Simulation summary

## NiPd₂Sc [P4/mmm], AFM, alternating (001) planes
DFT (r2SCAN) results
calculated VBM–CBM gap: 0.00 eV

## Ga₄Ir₃Co [Im3̄m]
DFT (r2SCAN) results
calculated VBM–CBM gap: 0.00 eV